gas-phase dissociative electron attachment e⁻ + c-C4F6 → C4F5⁻ (SMILES F[C]1C(F)=C(F)C1(F)F) + F, parent molecule: hexafluorocyclobutene | ωB97M-V//ωB97X-D3(BJ) (remark: not checked against measurements) | minimum energy thermochemically required for the reaction at 0 K: 2.89 eV